First-principles data

Task: estimate the rev-vdW-DF2 result for the band of the O-H stretch of hydrogen-bonded OH bonded to Si (one mode per cell) at the reacting site before the step O-HfCl3* + MeNH2 → O-HfCl2(NHMe)* + HCl (earlier: HfCl4 binds at O-H and loses Cl as HCl) on α-cristobalite SiO2(101) surface with 4.9 single silanol groups per nm² (cell area 1.6 nm²) (remark: such values missed their lab check in r2SCAN+rVV10).
Answer: harmonic wavenumber 3487 cm-1

Task: estimate the r²SCAN+rVV10//rev-vdW-DF2 result for the surface reaction HCOOH_ads → CHOH_ads + O_ads on single-crystal Rh(100) (remark: not checked against measurements).
Answer: energy of reaction with all species adsorbed separately -0.15 eV

Q: What does HSE06 on r²SCAN geometries give for a Zn atom (bonded to 4 O; 2.51 Å from the defect) at an O vacancy (charge +2; the missing O was bonded to 4 Zn; nearest metals Zn at 1.9 Å, Zn at 2.2 Å, Zn at 2.5 Å, Zn at 2.5 Å and Zn at 3.3 Å) in a-InZnO (In:Zn = 1:5) (remark: such values missed their lab check; a learned potential made the glass)?
A: The ⁶⁷Zn quadrupolar coupling constant C_Q is -16.9 MHz.

Q: What does rev-vdW-DF2 give for chemisorbed Cl on stepped Ru(10-15) (Cl at its most stable site, 1.0 atoms/nm²)?
A: The frequency ν of the softest of the three localized Cl modes with the host held fixed is 62 cm-1, the Cl vib. freq. (fixed host, 2nd highest of 3 modes) is 151 cm-1 and the ν_max(Cl) (highest of 3 modes, fixed host) is 271 cm-1.

Q: What does DFT-HSE06 give for a Cu_Sn center in rutile SnO2 (charge 0, spin 3/2, about C2v symmetry, nucleus: O with 1 Cu at 2.01 Å and 2 Sn at 2.05 Å, 2.01 Å from the atom with the most spin, mean of 4 alike) (remark: the ground state is unsure)?
A: The ¹⁷O A_iso is -20.5 MHz, the A_dip(¹⁷O) (A∥ = A_iso + 2A_dip) is -8.30 MHz, the oxygen-17 quadrupole coupling constant (QCC) is 7.23 MHz, the ηQ is 0.17, the net unpaired spin inside the atomic Voronoi polyhedron is 0.165 electrons and the s-projected spin magnetization within the atom's PAW sphere is 0.008 electrons.

Task: estimate the one-shot HSE06 on r²SCAN+rVV10 orbitals and geometries result for a free-standing (112) slab of tetragonal (P42/nmc) ZrO2 with 8 cation layers (indices based on a 3.6 × 3.6 × 5.2 Å unit cell, bare surfaces) (remark: this method missed its lab check; it may have no barrier to the lower form; only metastable; the k-mesh can miss a band edge).
Answer: IP (bulk VBM, average of both sides) 7.81 eV

Task: estimate the DFT-r2SCAN result for hexagonal Re (space group P6_3/mmc) (remark: in r2SCAN the structure is unstable, or nearly so, even before it's strained).
Answer: lattice constant a 2.756 angstrom

Q: What does ωB97X-D3(BJ) give for the gas-phase Ti(CH3)Cl3 + NH2 → Ti(CH2)Cl3 + NH3 abstraction transition state (doublet reaction channel)?
A: The imaginary frequency magnitude is 1753 cm-1, the bond length d_C–N of the additional bond between the two reacting species is 2.56 angstrom, the Mayer bond order of the additional C–N bond between the two reactants is 0.14, the q_Hirshfeld (first reactant fragment) is -0.01 e and the α minus β electron population on the first reactant's atoms is 0.43.